DFT results

ferrotapiolite (ferrous tantalate) by r²SCAN+U+rVV10 => magnetic moment per atom 0.0 μB/atom
Co$_{2}$PdZn$_{2}$ (space group No. 123) by r2SCAN meta-GGA (remark: the magnetic order is undecided) => site magnetic moment (max.) 1.94 Bohr magnetons, magnetisation μ$_{0M}$ 0.00 T, magnitude of the spin polarization at the Fermi level 0.00 %, E(lowest non-FM order) − E(FM) -1 meV per magnetic atom
Ti$_{4}$Mn$_{2}$InAl (space group No. 115), double counting: fixed, bands: pbesol, kelvin: 600 by PBEsol+DMFT at 600 K with a fixed double counting, paramagnetic => PM-state E$_{gap}$ (DMFT) 0.0 eV, DMFT persistent local moment 1.54 Bohr magnetons, instantaneous local moment from dynamical mean-field theory 2.65 Bohr magnetons
ordered Rb$_{0.5}$Na$_{0.5}$S (space group No. 189) by G0W0 from HSE06 => min. E$_{g}$^dir (G0W0, HSE06 start) 4.20 eV, G0W0 offset of the lowest direct gap above the band gap (HSE06 starting point) 0.27 eV